DFT results

[DFT-r2SCAN] Fe₃LaO₆ (Iba2, orthorhombic): total magnetic moment per atom = 0.00 μB per atom
[r²SCAN+U] Fe₃Ni₂Cs₅O₁₀ (C2, monoclinic): calculated min. direct gap = 1.91 eV, calculated SOC-corrected band gap = 1.89 eV